Calculated properties

trimolybdenum silicide (Pm3̄n), solute Ru atoms, chemical potentials bounded by the elemental phases or spontaneous vacancy formation, competing compounds not considered by r2SCAN (remark: this method missed its lab check; this route is in doubt) → activation energy for Mo-vacancy-mediated diffusion at equilibrium under Mo-rich conditions, referenced to the most stable site 4.82 eV, activation energy for Mo-vacancy-mediated diffusion at equilibrium under Si-rich conditions, referenced to the most stable site 4.38 eV